DFT results

compound	space group	functional	remark	result
BaRh2Al3	Cmcm, orthorhombic	r2SCAN meta-GGA	-	elastic stiffness constant C44 64.1 GPa; elastic stiffness constant C55 45.8 GPa; elastic stiffness constant C66 37.6 GPa
BaY2CuO5	Pnma, orthorhombic	r2SCAN meta-GGA	-	elastic stiffness constant C44 59.4 GPa; elastic stiffness constant C55 90.5 GPa; elastic stiffness constant C66 54.4 GPa
Y2BrCl2	C2/m, monoclinic	r²SCAN+rVV10	-	elastic stiffness constant C46 4.6 GPa
CaMoO3	C2/c, monoclinic	r²SCAN+U	-	elastic stiffness constant C11 256 GPa; elastic stiffness constant C12 112 GPa; elastic stiffness constant C13 156 GPa; elastic stiffness constant C22 266 GPa; elastic stiffness constant C23 126 GPa; elastic stiffness constant C33 271 GPa
Eu2Ge	Pnma, orthorhombic	r2SCAN meta-GGA	-	elastic stiffness constant C44 19.7 GPa; elastic stiffness constant C55 19.9 GPa; elastic stiffness constant C66 28.3 GPa
InAlO3	R-3, rhombohedral	r2SCAN meta-GGA	-	elastic stiffness constant C15 25.2 GPa
Sc2Co2Ga	Immm, orthorhombic	r2SCAN meta-GGA	-	elastic stiffness constant C44 26.5 GPa; elastic stiffness constant C55 51.8 GPa; elastic stiffness constant C66 63.8 GPa
CaMg2MoN4	Pmn21	r2SCAN meta-GGA	-	elastic stiffness constant C11 197 GPa; elastic stiffness constant C12 115 GPa; elastic stiffness constant C13 95.3 GPa; elastic stiffness constant C22 160 GPa; elastic stiffness constant C23 72.4 GPa; elastic stiffness constant C33 143 GPa
Sm3Co2Ge4	C2/m, monoclinic	r2SCAN meta-GGA	-	elastic stiffness constant C11 143 GPa; elastic stiffness constant C12 79.8 GPa; elastic stiffness constant C13 43.3 GPa; elastic stiffness constant C22 179 GPa; elastic stiffness constant C23 33.1 GPa; elastic stiffness constant C33 194 GPa
LuWO4Cl	P-1, triclinic	r2SCAN meta-GGA	-	elastic stiffness constant C11 111 GPa; elastic stiffness constant C12 77.3 GPa; elastic stiffness constant C13 44.9 GPa; elastic stiffness constant C22 144 GPa; elastic stiffness constant C23 51.7 GPa; elastic stiffness constant C33 103 GPa
Ba2ZnIn2	C2/m	r2SCAN meta-GGA	-	elastic stiffness constant C46 -0.5 GPa
TiCu8	I4/mmm, tetragonal	r2SCAN meta-GGA	-	elastic stiffness constant C11 225 GPa; elastic stiffness constant C12 91.9 GPa; elastic stiffness constant C13 148 GPa; elastic stiffness constant C33 185 GPa; elastic stiffness constant C44 87.1 GPa; elastic stiffness constant C66 29.0 GPa
Zr4CS	C2/m	r2SCAN meta-GGA	elastically unstable	elastic stiffness constant C11 235 GPa; elastic stiffness constant C12 40.6 GPa; elastic stiffness constant C13 74.8 GPa; elastic stiffness constant C22 245 GPa; elastic stiffness constant C23 80.0 GPa; elastic stiffness constant C33 189 GPa
C17H12ClNO	P-1	r²SCAN+rVV10	-	elastic stiffness constant C45 2.9 GPa; elastic stiffness constant C46 0.4 GPa; elastic stiffness constant C56 0.7 GPa
La8Zn2Sn	C2/m, monoclinic	r2SCAN meta-GGA	-	elastic stiffness constant C11 50.6 GPa; elastic stiffness constant C12 26.3 GPa; elastic stiffness constant C13 38.1 GPa; elastic stiffness constant C22 54.5 GPa; elastic stiffness constant C23 24.5 GPa; elastic stiffness constant C33 62.6 GPa
Sr3AgIn3	C2/m	r2SCAN meta-GGA	-	elastic stiffness constant C11 56.4 GPa; elastic stiffness constant C12 24.4 GPa; elastic stiffness constant C13 21.4 GPa; elastic stiffness constant C22 37.4 GPa; elastic stiffness constant C23 25.2 GPa; elastic stiffness constant C33 65.3 GPa